Computed values

At the PET-OMAD-S (machine-learned potential) level, Bi2CuMg4Sb3 (Pm, #6) shows a min. optical phonon freq. at Γ (imag. as negative) of 13.97 cm⁻¹. At the Tersoff (force field) level, GeSi5 (Imm2) (at 2 GPa) shows a min. optical phonon freq. at Γ (imag. as negative) of 168.7 cm⁻¹. According to DFT (PBE), ordered Si0.5Ge0.5 (P3m1, #156) has a min. optical phonon freq. at Γ (imag. as negative) of 70.48 cm⁻¹. According to PET-OMAD-S (machine-learned potential), an atomically thin sheet of HfS2 has a min. optical phonon freq. at Γ (imag. as negative) of 136.9 cm⁻¹. According to DFT (PBE), LiGaO2 (P3m1) has a min. optical phonon freq. at Γ (imag. as negative) of 128.6 cm⁻¹. According to MACE-MPA-0 (machine-learned potential), ordered Sn0.5Ge1.5Pb (I-4m2, #119) has a min. optical phonon freq. at Γ (imag. as negative) of 33.16 cm⁻¹. At the rigid-ion Morse (force field) level, cubic O2Zr (under 2 GPa pressure) shows a min. optical phonon freq. at Γ (imag. as negative) of 444.5 cm⁻¹. According to DFT (PBEsol), Sn3Th (Pm-3m, #221) (in the unit cell of ThRh3) has a min. optical phonon freq. at Γ (imag. as negative) of 164.0 cm⁻¹. According to r2SCAN meta-GGA, Pd2Si2Th (I4/mmm, #139) ((001) biaxial strain, ε = +2.4%) has a min. optical phonon freq. at Γ (imag. as negative) of 88.34 cm⁻¹. According to DFT (PBEsol), Ti (P6/mmm, #191) has a min. optical phonon freq. at Γ (imag. as negative) of 139.1 cm⁻¹. At the PET-OMat-S (machine-learned potential) level, AlTi2Zr3 (R32, #155) shows a min. optical phonon freq. at Γ (imag. as negative) of 85.71 cm⁻¹. According to DFT (PBEsol), AlIrRuTi (P4mm, #99) (under 3 GPa pressure) has a min. optical phonon freq. at Γ (imag. as negative) of 147.6 cm⁻¹. According to DFT-LDA, BrCs2GeI5 (I4mm, #107) has a min. optical phonon freq. at Γ (imag. as negative) of 16.87 cm⁻¹. At the DFT (PBE) level, ordered Sn0.5Ge0.5S (P4/mmm, #123) shows a min. optical phonon freq. at Γ (imag. as negative) of -168.5 cm⁻¹. At the r2SCAN meta-GGA level, L12 HfRh3 ((001) biaxial strain, ε = -3.6%) shows a min. optical phonon freq. at Γ (imag. as negative) of 126.3 cm⁻¹. According to r2SCAN meta-GGA, PbCl2-type BaBr2 has a min. optical phonon freq. at Γ (imag. as negative) of 29.36 cm⁻¹, an average high-frequency dielectric constant of 3.418 and a direction-averaged n(0) of 1.849. When BaBr2 (Pnma) is measured, the refractive index is 1.75 (orthorhombic, at 589 nm). According to PET-OMat-S (machine-learned potential), N6Nb4TaZr (P3m1, #156) has a min. optical phonon freq. at Γ (imag. as negative) of 73.32 cm⁻¹. According to DFT (PBE), Ca3In2 (P4/mbm, #127) (in the unit cell of Ca3Hg2) has a min. optical phonon freq. at Γ (imag. as negative) of 72.83 cm⁻¹. At the DFT (PBEsol) level, NiCuAl2 (P4/mmm) (-0.5% biaxial strain in the (100) plane) shows a min. optical phonon freq. at Γ (imag. as negative) of 153.1 cm⁻¹. At the DFT-LDA level, ordered Zr0.5Hf0.5Si (Pmmm, #47) shows a min. optical phonon freq. at Γ (imag. as negative) of 93.73 cm⁻¹. At the PET-MAD-S 1.6 (machine-learned potential) level, C3NV2Zr2 (R-3m, #166) shows a min. optical phonon freq. at Γ (imag. as negative) of 13.71 cm⁻¹. According to PET-OMat-S (machine-learned potential), ordered Ta0.25Nb0.75C (C2/m, #12) has a min. optical phonon freq. at Γ (imag. as negative) of 89.43 cm⁻¹. At the DFT (PBEsol) level, ordered Ba0.5Sr0.5TiO3 (Cm, #8) ((001) biaxial strain, ε = +4.5%) shows a min. optical phonon freq. at Γ (imag. as negative) of 73.36 cm⁻¹, an average high-frequency dielectric constant of 5.414 and a direction-averaged n(0) of 2.327. As measured, Ba0.5Sr0.5TiO3 (alloy, Pm-3m) has an electronic permittivity of 5.37 (298 K, square of refractive index, film deposited at 0% OMR, refractive index squared). As measured, Ba0.5Sr0.5TiO3 (alloy, cubic perovskite, Pm-3m) has a refractive index of 2.19 (at 850 nm, 298 K, average over 800-900 nm, polycrystalline PLD film on quartz, transmittance). According to DFT (PBEsol), 2H-GaSb (-1.5% axial strain along [11-20] at fixed cross-section) has a min. optical phonon freq. at Γ (imag. as negative) of 35.57 cm⁻¹. At the PET-OMat-S (machine-learned potential) level, Mn3NZn (Pm-3m, #221) (remark: not the ground state) shows a min. optical phonon freq. at Γ (imag. as negative) of 182.2 cm⁻¹. At the DFT (PBE) level, anatase TiO2 (I41/amd) (+1.5% biaxial strain in the (001) plane) shows a min. optical phonon freq. at Γ (imag. as negative) of 64.87 cm⁻¹, an average high-frequency dielectric constant of 6.710, a direction-averaged n(0) of 2.590 and a birefringence Δn (ne − no) of -0.087. Experiment gives unstrained TiO2 (anatase, I41/amd) an electronic permittivity of 6.25 (single crystal, from square of refractive index), a refractive index of 2.6 (at 589 nm, single listed index) and a size of the birefringence of 0.073 (at 589 nm, uniaxial negative). According to DFT-LDA, Ti4CN3 (Pmmm) has a min. optical phonon freq. at Γ (imag. as negative) of 191.7 cm⁻¹. According to PET-MAD-S 1.6 (machine-learned potential), C2Ge2PbZr3 (Cmm2, #35) has a min. optical phonon freq. at Γ (imag. as negative) of 36.16 cm⁻¹. According to r2SCAN meta-GGA, ordered Si0.5Ge0.25Sn0.25 (P-4m2, #115) (-2% [001] uniaxial strain) has a min. optical phonon freq. at Γ (imag. as negative) of 82.08 cm⁻¹. According to DFT (PBE), cubic Cs3Sb (Fm-3m, #225) has a min. optical phonon freq. at Γ (imag. as negative) of 33.77 cm⁻¹. At the DFT (PBEsol) level, MgZnO2 (P3m1) (+1.5% biaxial strain in the (0001) plane) shows a min. optical phonon freq. at Γ (imag. as negative) of 134.7 cm⁻¹, an average high-frequency dielectric constant of 3.848 and a direction-averaged n(0) of 1.962. According to DFT (PBEsol), LiSrHfBiO6 (F-43m) has a min. optical phonon freq. at Γ (imag. as negative) of -210.2 cm⁻¹.